{"compound": "As1 C2 Ta3", "space_group": "P6₃/mmc", "method": "DFT-PBEsol", "remark": "without LO-TO splitting", "ω_max(Γ) [cm⁻¹]": 619}
{"compound": "Br1 F2 Na1", "space_group": "P6₃/mmc", "method": "PET-MAD-S 1.6 (machine-learned potential)", "remark": "without LO-TO splitting", "ω_max(Γ) [cm⁻¹]": 507}
{"compound": "Rh1 Ti2 Zr1", "space_group": "P4/mmm", "method": "vdW-DF3-opt2", "remark": "without LO-TO splitting", "ω_max(Γ) [cm⁻¹]": 248}
{"compound": "InAlP2", "space_group": "P-4m2", "system": "at 0.5 GPa", "method": "SevenNet-0 (machine-learned potential)", "remark": "without LO-TO splitting", "ω_max(Γ) [cm⁻¹]": 393}
{"compound": "Ba2 La1 O6 Sb1", "space_group": "Fm3̄m", "system": "on the lattice of Ba2YSbO6", "method": "r2SCAN+D3(BJ)", "remark": "without LO-TO splitting", "ω_max(Γ) [cm⁻¹]": 856}
{"compound": "Ag1 Rb1 S4 Sb2", "space_group": "C2", "system": "on the lattice of RbKSb2S4", "method": "DFT-HSE06", "remark": "doubtful: a control may not isolate what it is meant to, or may not be quite as described; without LO-TO splitting", "ω_max(Γ) [cm⁻¹]": 346}
{"compound": "Mg2AgGaTe4", "space_group": "I-42m", "system": "+4.5% uniaxial strain along [001], other dimensions held", "method": "DFT-r2SCAN", "remark": "without LO-TO splitting", "ω_max(Γ) [cm⁻¹]": 248}
{"compound": "SrCa3S4", "space_group": "P4/mmm", "system": "+1.5% uniaxial strain along [110]", "method": "DFT-r2SCAN", "remark": "without LO-TO splitting", "ω_max(Γ) [cm⁻¹]": 294}
{"compound": "BaNi2P2", "space_group": "I4/mmm", "system": "at 4.5 GPa", "method": "DFT-r2SCAN", "remark": "without LO-TO splitting", "ω_max(Γ) [cm⁻¹]": 353}
{"compound": "Ag1 Au1 Pt1 Y1", "space_group": "I4̄m2", "system": "-0.5% uniaxial strain along [001]", "method": "DFT-PBEsol", "remark": "without LO-TO splitting", "ω_max(Γ) [cm⁻¹]": 193}
{"compound": "Co1 In2", "space_group": "P4/mmm", "method": "DFT-r2SCAN", "remark": "without LO-TO splitting", "ω_max(Γ) [cm⁻¹]": 230}
{"compound": "Ge1 Lu3 Se2", "space_group": "Immm", "method": "DFT-PBEsol", "remark": "without LO-TO splitting", "ω_max(Γ) [cm⁻¹]": 211}
{"compound": "Cl1 H3 Si1", "space_group": "Cmc2₁", "system": "at 4 GPa", "method": "PET-OMAD-S+D3(BJ) (machine-learned potential)", "remark": "without LO-TO splitting", "ω_max(Γ) [cm⁻¹]": 2282}
{"compound": "TiNBr", "space_group": "R-3m", "method": "rVV10", "remark": "without LO-TO splitting", "ω_max(Γ) [cm⁻¹]": 592}
{"compound": "C1 Cr2 La1 Si2", "space_group": "P4/mmm", "system": "+1% uniaxial strain along [001], other dimensions held", "method": "SevenNet-0 (machine-learned potential)", "remark": "without LO-TO splitting", "ω_max(Γ) [cm⁻¹]": 383}
{"compound": "ordered AlSb₀.₇₅As₀.₂₅", "space_group": "R3̄m", "system": "at 6 GPa", "method": "HSEsol", "remark": "without LO-TO splitting", "ω_max(Γ) [cm⁻¹]": 320}
{"compound": "Cu2 Ge1 Mg1 S2 Te2", "space_group": "Fmm2", "system": "on the lattice of Cu2CdGeS2Te2", "method": "DFT-PBEsol", "remark": "without LO-TO splitting", "ω_max(Γ) [cm⁻¹]": 305}
{"compound": "Al3 Ca1 Pt1", "space_group": "I4mm", "method": "PET-OMAD-S (machine-learned potential)", "remark": "without LO-TO splitting", "ω_max(Γ) [cm⁻¹]": 343}
{"compound": "Pb1 Rh10 Sn1", "space_group": "C2/m", "system": "-2% uniaxial strain along [100]", "method": "DFT-r2SCAN", "remark": "without LO-TO splitting", "ω_max(Γ) [cm⁻¹]": 229}
{"compound": "MgCd2HgSSe3", "space_group": "Pm", "method": "DFT-r2SCAN", "remark": "without LO-TO splitting", "ω_max(Γ) [cm⁻¹]": 314}
{"compound": "ordered Ag₂Te₀.₅Se₀.₅", "space_group": "P4mm", "method": "MACE-MPA-0 (machine-learned potential)", "remark": "without LO-TO splitting", "ω_max(Γ) [cm⁻¹]": 215}
{"compound": "Al5 As7 Ga2", "space_group": "R3m", "method": "DFT-r2SCAN", "remark": "without LO-TO splitting", "ω_max(Γ) [cm⁻¹]": 392}
{"compound": "L12 Pt₃Mg", "method": "DFT-HSE06", "remark": "without LO-TO splitting", "ω_max(Γ) [cm⁻¹]": 277}
{"compound": "C1 Pb1 Sc3", "space_group": "Pm3̄m", "method": "DFT-PBEsol", "remark": "without LO-TO splitting", "ω_max(Γ) [cm⁻¹]": 503}